We ran PBE0-D3(BJ)/SMD//B3LYP-D4 on the aqueous cleavage of the Si-N bond of Si(NH2)(OH)2-N(SiH3)2 (a cluster model of silicon nitride) by acid hydrolysis with H3O⁺ (3 further explicit waters, etchant at 1 mol/L, associative path) (remark: this method missed its lab check; ωB97M-V's Si-N barriers are far below those from measured etch rates) and found that its effective activation Gibbs energy at 25 °C (maximum rise above the lowest preceding minimum, reactants included) is 37.6 kJ/mol and its log10 of the reaction rate per bond in 1/s from the Eyring equation at 25 °C with 1 M etchant is 6.2. When the aqueous cleavage of the Si-O bond of SiF2-O in the ring SiF2O(SiH2O) (a cluster model of strained SiO2) by HF2⁻ (3 further explicit waters, etchant at 1 mol/L, associative path) is calculated with r2SCAN-D4/SMD//B3LYP-D4 (remark: this method missed its lab check), the effective activation Gibbs energy at 25 °C (maximum rise above the lowest preceding minimum, reactants included) is 36.3 kJ/mol and the log10 of the reaction rate per bond in 1/s from the Eyring equation at 25 °C with 1 M etchant is 6.4. We ran r2SCAN-D4/SMD//B3LYP-D4 on the aqueous cleavage of the Si-C bond of Si(OH)2F-CH3 (a cluster model of a low-k organosilicate) by HF (3 further explicit waters, etchant at 1 mol/L, an alternative to the lowest path found, associative path) (remark: this method missed its lab check) and found that its effective activation Gibbs energy at 25 °C (maximum rise above the lowest preceding minimum, reactants included) is 135.3 kJ/mol. We ran ωB97M-V/C-PCM//B3LYP-D4 on acidic Si–N hydrolysis (cluster: Si(NH₂)₃-NHBH₂, model for: SiBN, etchant: aq. H₃O⁺) (3 additional explicit H₂O, etchant at 1 mol L⁻¹, alternative pathway (associative) rather than the lowest found) (remark: this method missed its lab check; ωB97M-V's Si-N barriers are far below those from measured etch rates) and found that its effective activation Gibbs energy at 25 °C (maximum rise above the lowest preceding minimum, reactants included) is 136.3 kJ/mol.